Calculated properties

Within r²SCAN on r²SCAN+rVV10 geometries, an isolated slab with 6 metal-atom layers built from bulk P21/c Hf$_{0.5}$Zr$_{0.5}$O$_2$ in the (-111) orientation (Hf and Zr in alternate planes, with 2 H2O taken up on each face, doped with 1 Ge for Hf per 44 Å² cell, dopants in the outermost cation layer at the face with the higher vacuum level before doping) (remark: the same calculation in r2SCAN+rVV10 missed its lab check; includes a lasting rearrangement of the host) is found to have an E$_{seg}$ of Ge from mid-film, negative = favorable of -0.658 eV per Ge.